Q: What does r2SCAN meta-GGA give for indium oxyhydroxide in No. 31?
A: The shear modulus is 67 GPa and the Young's modulus is 173 GPa.

Q: What does r2SCANh, of the electrons alone, at long wavelengths give for MgCd2S3 in Cmc21?
A: The birefringence is 0.016 and the refractive index is 2.138.

Q: What does r2SCAN meta-GGA give for Co$_{20}$Mn$_3$B$_6$ in No. 225?
A: The volume is 9.8 Å³ per atom.

Task: estimate the r2SCAN meta-GGA result for the (010) surface of Ti4TaOs in C2/m.
Answer: work function 4.51 eV